First-principles data

Q: What does r2SCAN-D4//ωB97X-D3(BJ) give for the gas-phase dissociative ionization e⁻ + Ni(dmap)2 → Ni(dmap)⁺ + dmap + 2 e⁻ (dmap: 1-dimethylamino-2-propoxo) (remark: not checked against measurements)?
A: The thermochemical threshold energy at 0 K is 10.66 eV.

Task: estimate the r2SCAN+rVV10 + transition-state theory with a kT/h prefactor result for a Si dangling bond (backed by three C) near the interface of SiO2 on 4H-SiC(11-20) (0.8 Å into the 4H-SiC from interface 1, total charge 0, reaction: Si• + H2 → Si-H + H) (remark: one path at one site in one model; the same calculation in HSE06 missed its lab check).
Answer: log10 of the zero-point-corrected forward rate per second (at 125 °C) 6.1 and log10 of the zero-point-corrected forward rate per second (at 400 °C) 9.1

Task: estimate the r2SCAN molecular dynamics result for one impact of a neutral 15 eV He atom on W(100) without adsorbates (normal incidence, impact parameters 0.93 Å to top-layer W and 1.44 Å to W at depth 1.5 Å, slab at 0 K, depth measured from the topmost host atom, positive inward) (remark: one trajectory, not a mean).
Answer: gain in potential energy (at 16.4 fs) 3.66 eV, gain in potential energy (at 19.4 fs) 6.70 eV, gain in potential energy (at 32.8 fs) 6.86 eV, gain in potential energy (at 40.3 fs) 10.68 eV, gain in potential energy (at 49.6 fs) 1.67 eV and gain in potential energy (at 60.2 fs) 0.98 eV

Task: estimate the ωB97X-D3(BJ) result for gaseous Rh(acac)(C2H4)2⁻ (doublet, anion of: (acetylacetonato)bis(ethylene)rhodium).
Answer: Hirshfeld charge on the Rh atom 0.33 e, Hirshfeld charge on the acetylacetonato ligand -0.58 e, Hirshfeld charge on each ethylene ligand -0.38 e, Hirshfeld spin population on the Rh atom 0.93, Hirshfeld spin population on the acetylacetonato ligand 0.08 and Hirshfeld spin population on each ethylene ligand -0.01

Task: estimate the ωB97M-V//r2SCAN+rVV10 result for EtI adsorbed on amorphous Si3N4 with 4.3 NH2 and 4.3 NH per nm² (coverage 0.86 × 10¹⁴ cm⁻², molecular state) (remark: not checked against measurements; one small patch, and a learned potential made the glass; the surface is metastable, as it has a lower form).
Answer: adsorption energy (negative if bound) -0.60 eV

Task: estimate the DFT-r2SCAN result for an In atom (bonded to 6 O at 2.10 to 2.30 Å) in amorphous In-Ga-Zn-O (In:Ga:Zn = 1:3:2) (non-defective cell, melt-quench realization 5) (remark: such values missed their lab check, which had only other elements; a learned potential made the glass).
Answer: quadrupole coupling C_Q of ¹¹⁵In -147 MHz and field-gradient asymmetry η 0.41

Q: What does binary-encounter-Bethe (BEB) theory on Hartree-Fock orbitals with an ωB97M-V threshold give for gaseous SnMe3(SiH3) (name: trimethyl(silyl)tin) (remark: not checked against measurements)?
A: The peak total electron-impact ionization cross section is 17.4 Å² and the electron energy at the peak of the ionization cross section is 64 eV.

Task: estimate the RPBE result for C interstitial at the asymmetric Σ17 (1 -5 5)/(-7 -1 1) grain boundary in bcc Mo (misorientation 61.9°) (position 20 in the MLIP stability order of 64 sites (most stable = 1), coverage of 0.71 solute atoms per nm²) (remark: not checked against measurements).
Answer: segregation energy from its most stable site in bulk Mo (negative if bound) -1.27 eV

Q: What does DFT-r2SCAN give for an interstitial F atom paired with a vacancy on the Si sublattice ($\mathrm{F_{i}}$–$\mathrm{V_{Si}}$) in zinc-blende Si$_{0.5}$Ge$_{0.5}$ (chemically ordered alloy, total spin moment of 0 μ_B in the +1 charge state and 1 μ_B in the 0 charge state) (remark: the same atoms are lower as another defect)?
A: The mass-weighted displacement ΔQ between the charge states (+1/0) is 2.99 amu^½ Å and the largest displacement of an atom between the charge states (+1/0) is 0.33 Å.

Q: What does rev-vdW-DF2 give for NO on Se's site in free-standing monolayer 2H-WSe2 (remark: such values missed their lab check)?
A: The transition level above valence band (+1/0) is -0.17 eV, the transition level below conduction band (+1/0) is 1.76 eV, the transition level relative to the vacuum level (+1/0) is -5.48 eV, the transition level above valence band (0/-1) is 0.88 eV, the transition level below conduction band (0/-1) is 0.72 eV and the transition level relative to the vacuum level (0/-1) is -4.44 eV.

Q: What does HSE06-D3(BJ)//r2SCAN+rVV10 give for the reaction PH3(g) → PH2* + H* (dissociative adsorption; PH2 goes to the Ge atom and H to the P atom) at the two atoms of one dimer (bare Ge and bare P) on clean Ge(001)-(2×1) (2.56 nm² supercell) (remark: r2SCAN+rVV10 missed its lab check on barriers; its electronic state is in doubt)?
A: The transition-state energy (relative to the separated reactants) is -0.10 eV and the reverse barrier is 1.34 eV.

Q: What does DFT-r2SCAN give for t-phase HfO$_2$ (P42/nmc) with 12.5% Bi (cation-site basis) and 3.12% compensating O vacancies (O-site basis) (σ = 0, single SQS configuration, Hf$_{28}$Bi$_4$O$_{62}$) (remark: not checked against measurements; the tetragonal cell is distorted, and is tetragonal only on average)?
A: The mean optical permittivity is 4.93.